Calculated properties

When orthorhombic MnCo$_3$ (Pmmm) is calculated with MACE-MPA-0 (machine-learned potential), the lowest optical phonon at the zone centre (negative if imaginary) is 135.2 cm⁻¹.